Q: What does DFT (r2SCAN) give for VOF3 (P41, No. 76)?
A: The 3d-projected electron count per V site in the occupied bands is 2.8, the vanadium 3d band centre (filled states only, valence band top at zero) is -2.73 eV, the 2p-projected electron count per O site in the occupied bands is 4.3, the oxygen 2p band centre (filled states only, valence band top at zero) is -1.17 eV, the 2p-projected electron count per F site in the occupied bands is 5.5 and the fluorine 2p band centre (filled states only, valence band top at zero) is -2.31 eV.